Simulation summary

According to PBE0-D3(BJ)//ωB97X-D3(BJ), the gas-phase dissociative electron attachment e⁻ + Zn(CH2SiMe3)Cl → Zn(CH2SiMe3) + Cl⁻ (remark: not checked against measurements) has a reaction threshold energy from thermochemistry at 0 K of 1.09 eV.
At the r2SCAN-D4//ωB97X-D3(BJ) level, the CHClI⁻ + Br dissociation channel of electron attachment to an isolated CHClBrI molecule (remark: not checked against measurements) shows a reaction threshold energy from thermochemistry at 0 K of 0.82 eV.
According to PBE0-D3(BJ)//ωB97X-D3(BJ), the TeO⁺ + Cl + 2e⁻ channel in electron ionization of gaseous TeOCl (remark: not checked against measurements) has a reaction threshold energy from thermochemistry at 0 K of 12.04 eV.
According to ωB97M-V//ωB97X-D3(BJ), the gas-phase ion-pair formation e⁻ + InMePh → InMe⁺ + Ph⁻ + e⁻ (remark: not checked against measurements) has a reaction threshold energy from thermochemistry at 0 K of 7.84 eV.